Simulation summary

| crystal | case | functional | total spin-up minus spin-down population of the C atoms [electrons] | total spin-up minus spin-down population of the F atoms [electrons] | total spin-up minus spin-down population of the Si atoms [electrons] |
|---|---|---|---|---|---|
| 4H-SiC | pair made of C on the Si site and a F-for-C substitution, 4H polytype, charge 0, spin 1/2, on the hexagonal site of Si and the quasi-cubic site of C, about Cs symmetry | PBEsol on HSE06 geometries | 0.70 | 0.01 | 0.28 |